DFT results

## (100)-oriented YIrSi3 surface (I4mm), 8.3 Å film
PET-MAD-S 1.6 (machine-learned potential) results
surface energy γ: 1.39 J m-2

## ZrAgAl (P63/mmc)
PET-MAD-S 1.6 (machine-learned potential) results
elastic stiffness constant C44: 50.72 GPa
Poisson's ratio (Hill): 0.302
aggregate compressional wave velocity VP: 4.974 km s⁻¹
aggregate shear-wave velocity VS: 2.647 km s⁻¹
Debye temperature from elastic wave velocities: 332.5 K

## Zr3Nb2MoN6 (P-6m2), O substituting for N (site 2 of 3), 16.7% O
HSE06 results
density of states within about 0.4 eV of the Fermi energy: 0.265 states/eV per atom

## Sc2ZrCo3 (P-3m1)
r2SCAN results
density of states within about 0.4 eV of the Fermi energy: 0.403 states/eV per atom
spin polarisation in the vicinity of the Fermi level: 34.00 %
maximum site-projected spin moment: 1.191 μB

## Au4In3SnSb4 (Cm), neutral Sn_Sb (site 2 of 4), 36-atom cell
r2SCAN results
avg. 1NN radial relaxation around the defect (+ outward, − inward): 0.000 Å
maximum host-atom displacement: 0.097 Å

## Ti6PtAu (Pm-3), neutral V_Ti, 32-atom cell, from the pure elements
PBEsol results
energy of formation: 2.58 eV

## In3Ga5Se4S4 (P3m1), I_Se (site 4 of 4), 1 in 12
rVV10 results
energy of substitution: 0.96 eV

## Ge2TiSiO8 (Pmmm)
GW (G0W0@HSE06) results
calculated bandgap: 3.89 eV